Calculated properties

Formula  Space group  Case  Method  Remark  Result
trigonal DyYO$_{2}$Se  P-3m1, no. 164  temperature: 300, mass of: Y, mass: 45.0  Boltzmann equation in PET-OMat, on a structure that the potential relaxed and DFT didn't, with Y's mass set to 45  -  mean lattice thermal conductivity at 300 K by the Boltzmann equation in a learned potential, with one element's mass changed 8.76 W/(m K); lattice thermal conductivity in its best direction at 300 K by the Boltzmann equation in a learned potential, with one element's mass changed 10.81 W/(m K); lattice thermal conductivity in its worst direction at 300 K by the Boltzmann equation in a learned potential, with one element's mass changed 4.66 W/(m K); ratio of the best direction's lattice thermal conductivity to the worst's at 300 K by the Boltzmann equation in a learned potential, with one element's mass changed 2.32; mean lattice thermal conductivity with one isotope of each element at 300 K by the Boltzmann equation in a learned potential, with one element's mass changed 9.14 W/(m K); mean width of the phonons, as a share of their frequency, at 300 K by the Boltzmann equation in a learned potential, with one element's mass changed 1.2 %
Cs2GeBr2F4  I4/mmm  -  DD-RSH-CAM with spin-orbit coupling  -  calculated excess of the least direct gap over the band gap by DD-RSH-CAM 0.00 eV
tetragonal YB$_{2}$C  P4$_{2}$/mbc, no. 135  -  r²SCAN+rVV10  -  density 4.74 g/cm³; energy above competing phases -12 meV/atom; cohesive energy 6.80 eV/atom; states at Fermi level 0.12 per eV per atom
tetragonal ThGeTe  I4/mmm, no. 139  -  DFT-r2SCAN  -  formation energy -1.14 eV per atom
tetragonal CaCu$_{4}$Al$_{8}$  I4/mmm, no. 139  -  r²SCAN+rVV10, from the Fermi surface  -  mean plasma frequency 4.50 eV
tetragonal Sc$_{2}$VO$_{4}$(AsO$_{4}$)  I-4m2, no. 119  -  r²SCAN+rVV10  -  net magnetic moment 0.00 μB per atom
Hg3Ga2Te5Cl2  Amm2  -  vdW-DF-cx  -  calculated band gap 0.32 eV
monoclinic La$_{2}$FeVO$_{6}$  P2$_{1}$/c, no. 14  -  r²SCAN+U  -  volume 12.2 Å³ per atom
cubic LiTi$_{2}$Co  Fm-3m, no. 225  -  DFT-r2SCAN  -  volume 13.5 Å³ per atom
Cr2SeSBr2  Pmm2  -  r²SCAN+rVV10  the magnetic order is undecided  net magnetic moment 1.00 μB per atom
SrCu2GeAs  I4mm  -  DFT-r2SCAN  -  net magnetic moment 0.00 μB per atom
tetragonal NaBaCo$_{2}$O$_{4}$  I-4, no. 82  -  r²SCAN+U  -  calculated least direct gap 1.24 eV
SrTlPb  P63/mmc  -  DFT-r2SCAN  -  share of sunlight that a flat surface absorbs 32 %; plasmonic quality −ε1/ε2 at 300 nm 0.82; reflectance at 300 nm 49 %; transmittance of daylight through a film 10 nm thick 22 %; contrast of the reflectance between polarisations at 300 nm 43 points; ratio of the second-greatest to the greatest of the three principal plasma energies 1
rhombohedral CaZnAsH  R-3m, no. 166  -  DFT-r2SCAN  -  formation energy -0.81 eV per atom
cubic Ra$_{2}$DyBiO$_{6}$  Fm-3m, no. 225  temperature: 300  Boltzmann equation in r²SCAN  -  mean lattice thermal conductivity in r2SCAN at 300 K 4.1 W/(m K); lattice thermal conductivity in its worst direction at 300 K by the Boltzmann equation in r2SCAN 4.10 W/(m K); ratio of the best direction's lattice thermal conductivity to the worst's at 300 K by the Boltzmann equation in r2SCAN 1.00; mean width of the phonons, as a share of their frequency, in r2SCAN at 300 K 2.7 %; share of the lattice thermal conductivity that is tunnelling between modes at 300 K by the Boltzmann equation in r2SCAN 7 %
cubic NaHgBi  F-43m, no. 216  -  DFT-r2SCAN  -  formation energy -0.28 eV per atom
monoclinic Li$_{2}$BiO$_{2}$(OH)  Pm, no. 6  -  r²SCAN+D4  -  formation energy -1.63 eV per atom
monoclinic Cs$_{4}$Zr$_{3}$Se$_{14}$  C2/c, no. 15  -  r²SCAN+rVV10  -  density 4.63 g/cm³; energy above competing phases 14 meV/atom; cohesive energy 4.02 eV/atom
K2Al2As2O7  R-3m  -  DFT-r2SCAN  -  density 3.02 g/cm³; energy above competing phases 25 meV/atom; cohesive energy 4.96 eV/atom
cubic LuRh$_{3}$C  Pm-3m, no. 221  -  DFT-r2SCAN  -  share of sunlight that a flat surface absorbs 47 %; plasmonic quality −ε1/ε2 at 450 nm 0.03; reflectance at 450 nm 52 %; contrast of the reflectance between polarisations at 450 nm 0 points
tetragonal YCuOSe  P4/nmm, no. 129  -  DFT (LDA)  -  density 6.70 g/cm³
tetragonal ThRh$_{2}$Ge$_{2}$  I4/mmm, no. 139  -  linear response in PBEsol  -  electron-phonon coupling λ 0.39
orthorhombic SrCaZnBiAs  Cmc2$_{1}$, no. 36  -  r²SCAN with spin-orbit coupling  -  band gap with spin-orbit coupling in r2SCAN 0.14 eV
tetragonal LiZr$_{5}$Te$_{4}$  I-4, no. 82  -  r²SCAN+rVV10  -  net magnetic moment 0.00 μB per atom